{"formula": "rock-salt NbN(100)/orthorhombic CaSc₂O₄(001) junction", "xc": "r²SCAN+rVV10", "remark": "this method failed a lab check: work of separation", "work of separation [J/m2]": 1.94}
{"formula": "hexagonal Ti(0001)/columbite-type MgNb₂O₆(100) stack", "xc": "r²SCAN+rVV10 with HSE06 band edges", "remark": "this method failed a lab check: a barrier's change between two metals on one substrate", "n-SBH [eV]": 0.551, "p-SBH [eV]": 4.63}
{"formula": "cubic Ge(110)/orthorhombic CrSBr(001) junction", "xc": "r²SCAN+rVV10", "work of separation [J/m2]": 0.134, "d_min (film–substrate) [Å]": 3.48, "interfacial dipole [eV]": -0.720}
{"formula": "Mo in Al at 450 K", "xc": "DFT-r2SCAN", "solute relaxation volume [Å³]": -2.62}
{"formula": "I41/amd Sn(101) on R-3m Pt2Te3(0001)", "xc": "r²SCAN+rVV10", "work of separation [J/m2]": 0.561, "d_min (film–substrate) [Å]": 3.23, "contact potential difference Φ(Sn) − Φ(Pt₂Te₃) [eV]": -0.546}
{"formula": "Ni(111) on BeO(10−10) (wurtzite structure)", "xc": "r²SCAN+rVV10", "equilibrium interfacial distance d_0 [Å]": 2.14}
{"formula": "Pt(001) on a SnO₂(110) substrate", "xc": "r²SCAN+rVV10", "equilibrium interfacial distance d_0 [Å]": 1.57}
{"formula": "film of rhombohedral NaHoS₂(0001) on cubic SiC₂N₄(110), lattice match 2", "xc": "r²SCAN+rVV10 with HSE06 band edges", "remark": "4f levels left out", "valence band lineup (NaHoS₂ measured from SiC₂N₄) [eV]": 2.76, "conduction band lineup (NaHoS₂ measured from SiC₂N₄) [eV]": 0.307}
{"formula": "film of tetragonal TeO₂(101) on orthorhombic BeSiN₂(010)", "xc": "r²SCAN+rVV10 with HSE06 band edges", "valence band lineup (TeO₂ measured from BeSiN₂) [eV]": -1.04, "conduction band lineup (TeO₂ measured from BeSiN₂) [eV]": -3.42}
{"formula": "Fm-3m Mg2Sn(111) on Fm-3m Rb2PbCl6(111)", "xc": "r²SCAN+rVV10", "work of separation [J/m2]": 1.80, "d_min (film–substrate) [Å]": 2.31, "interfacial dipole [eV]": -2.19}
{"formula": "W/CdTe(001) contact", "xc": "DFT-r2SCAN", "interfacial energy per unit area (γ_int) [J/m2]": 2.09}
{"formula": "Lu₃Ni/amorphous HfSiO₄ interface", "xc": "DFT-r2SCAN", "remark": "a learned potential made the glass; this method failed a lab check: effective work function on HfO₂", "effective work function of the metal on the dielectric [eV]": 3.69}
{"formula": "tetragonal ZrSiSe(001)/cubic SrTiO₃(100) junction", "xc": "r²SCAN+rVV10", "remark": "this method failed a lab check: work of separation", "work of separation [J/m2]": 0.436}
{"formula": "cubic TiRu(100)/kesterite-type Cu₂ZnGeTe₄(001) stack", "xc": "r²SCAN+rVV10 with HSE06 band edges", "remark": "this method failed a lab check: a barrier's change between two metals on one substrate", "n-SBH [eV]": -0.0973, "p-SBH [eV]": 0.487}
{"formula": "monoclinic Cd₂Ge₂As₃N", "sg": "C2", "case": "(101) surface", "xc": "DFT-r2SCAN", "surface energy γ [J/m2]": 0.6}
{"formula": "tetragonal NbAs(101)/tetragonal BPO₄(100) junction", "xc": "r²SCAN+rVV10", "d_min (film–substrate) [Å]": 2.16, "interfacial dipole [eV]": -0.710}